DFT results

## LuClBr<sub>2</sub> in C2/m, No. 12
rev-vdW-DF2 results
Hill-averaged shear modulus G<sub>H</sub>: 6.53 GPa
E<sub>VRH</sub>: 16.61 GPa
maximum phonon frequency at Γ (simulation cell): 248.7 1/cm
VRH Poisson's ratio: 0.273

## Pb<sub>2</sub>Sn<sub>2</sub>S<sub>3</sub>Se in P4mm, No. 99, (110) face, 5.9 Å thick film
HSE06 results
computed lowest direct band-gap energy E<sub>dir</sub>: 2.094 eV

## Ta<sub>2</sub>WMn in Pmma, No. 51, (001) face, 8.8 Å thick film
r2SCAN+rVV10 results
surface energy σ: 3.5 J/m^2

## Co<sub>3</sub>Si in P6<sub>3</sub>/mmc, No. 194
rMS-RPBEl results
density of states N(E) averaged over approximately E<sub>F</sub> ± 0.4 eV: 0.944 states/eV per atom

## BaSrSn<sub>3</sub>O<sub>8</sub> in Cm, No. 8
N12 results
computed energy gap: 2.4 eV

## In<sub>4</sub>Se<sub>3</sub>S in P6<sub>3</sub>mc, No. 186, As at the Se position (AsSe) (site 3 of 3), 1/18 substitution
rVV10 results
substitutional energy: 1.5 eV

## Hf2Mo2C3 in C2/m, (110) surface, 9.0 Å film
HSE12s results
density of states N(E) averaged over approximately E<sub>F</sub> ± 0.2 eV: 0.295 states/eV per atom

## Hf<sub>6</sub>ZrTi<sub>2</sub> in P6/mmm, No. 191, (10-10) face, 8.4 Å thick film
r²SCAN results
surface energy σ: 2.1 J/m^2

## La<sub>2</sub>PtPd<sub>2</sub> in Immm, No. 71, (001) face, 4.0 Å thick film
r²SCAN results
vacuum work function: 2.4 eV

## Y2Pt3AlSi4 in P-4m2, Lu substituting for Y, 1 in 8
r2SCAN+SOC results
density of states N(E) averaged over approximately E<sub>F</sub> ± 0.4 eV: 0.259 states/eV per atom

## Y<sub>4</sub>Fe<sub>4</sub>InGa in C2/m, No. 12
optB86b-vdW results
remark: doubtful: it includes the strain energy of another functional's geometry
energy relative to the composition-weighted average of Y<sub>2</sub>Fe<sub>2</sub>In and Y<sub>2</sub>Fe<sub>2</sub>Ga in their Cmmm forms: 7.716 meV atom⁻¹

## Rb<sub>4</sub>IrO<sub>4</sub> in I4/m, No. 87, (100) face, 4.1 Å thick film
HISS results
remark: not the ground state
electron affinity χ: 1.1 eV